MgSc₄C₂S(112̄0) in P6̄m2, No. 187, 6.7 Å film / r²SCAN+D3(BJ) / surface energy σ 1.71 J/m2
ZnSe in R3m, (11-20) surface, 8.0 Å film / DFT-PBEsol / surface energy σ 0.37 J/m2 [experiment: ZnSe (F-43m): surface energy 0.6 J/m² ((110) face, fracture energy, fracture experiments)]
Pt₄In(001) in Imma, No. 74, 13.9 Å film / hybrid DFT (HSE06) (remark: doubtful: it includes the strain energy of another functional's geometry) / surface energy σ 1.63 J/m2
Ca₂RuH₆(111) in Fm3̄m, No. 225, 16.4 Å film / hybrid DFT (HSE06) / surface energy σ 0.55 J/m2
Ir₃PtAl₄(110) in P4/mmm, No. 123, 6.2 Å film / MS-PBEl (remark: doubtful: it includes the strain energy of another functional's geometry) / surface energy σ 2.30 J/m2
TaPt(110) in P4/nmm, No. 129, 11.8 Å film / EAM (force field) / surface energy σ 1.98 J/m2
Np₂NSb(112̄0) in R3̄m, No. 166, 8.3 Å film / DFT (LDA) (remark: doubtful: it includes the strain energy of another functional's geometry) / surface energy σ 1.40 J/m2
CrIr4 in I4/m, (001) surface, 9.4 Å film / DFT (LDA) (remark: doubtful: it includes the strain energy of another functional's geometry) / surface energy σ 4.00 J/m2
Pb₅HgTe₆(010) in C2/m, No. 12, 6.8 Å film / DFT-PBEsol / surface energy σ 0.49 J/m2
SrCuSeF(100) in P4/nmm, No. 129, 8.0 Å film / SOGGA (remark: doubtful: it includes the strain energy of another functional's geometry) / surface energy σ 0.55 J/m2
Ba₂Au(001) in Fd3̄m, No. 227, 9.9 Å film / hybrid DFT (HSE06) (remark: doubtful: it includes the strain energy of another functional's geometry) / surface energy σ 0.32 J/m2
ZrV₂B₂(100) in I4/mmm, No. 139, 6.8 Å film / mBEEF (remark: doubtful: it includes the strain energy of another functional's geometry) / surface energy σ 3.05 J/m2
Na₄InBr₅(100) in I4/m, No. 87, 4.8 Å film / DFT (r2SCAN) / surface energy σ 0.21 J/m2
Pb₂CdSe₃(101̄0) in P3̄m1, No. 164, 10.9 Å film / mBEEF (remark: doubtful: it includes the strain energy of another functional's geometry) / surface energy σ 0.30 J/m2
ordered Cd₀.₆Zn₀.₄Te(100) in I4̄m2, No. 119, 6.7 Å film / PET-MAD-S 1.6 (machine-learned potential) / surface energy σ 0.34 J/m2
cobalt phosphoselenide(100) in P2₁/c, No. 14, 5.5 Å film / BEEF-vdW (remark: doubtful: it includes the strain energy of another functional's geometry) / surface energy σ 0.53 J/m2
W₅Mo(110) in C2/m, No. 12, 6.0 Å film / DFT (r2SCAN) / surface energy σ 4.05 J/m2
ordered AlP₀.₅Sb₀.₅(110) in Pmc2₁, No. 26, 10.6 Å film / DFT (LDA) (remark: doubtful: it includes the strain energy of another functional's geometry) / surface energy σ 0.71 J/m2
Mo2IrNiGe2 in P-4m2, (001) surface, 18.9 Å film / HSEsol (remark: doubtful: it includes the strain energy of another functional's geometry) / surface energy σ 1.57 J/m2
Au₄Si(110) in I4̄2m, No. 121, 15.9 Å film / DFT (r2SCAN) / surface energy σ 0.93 J/m2
LaScP(100) in I4/mmm, No. 139, 6.3 Å film / DFT (r2SCAN) / surface energy σ 1.05 J/m2
Mg₃Ga(111) in Pm3̄m, No. 221, 7.5 Å film / PET-MAD-S 1.6 (machine-learned potential) / surface energy σ 0.65 J/m2
KAlS₂(001) in C2/c, No. 15, 7.6 Å film / DFT (r2SCAN) / surface energy σ 0.59 J/m2
YMoN₃(100) in Ama2, No. 40, 3.7 Å film / hybrid DFT (HSE06) / surface energy σ 1.09 J/m2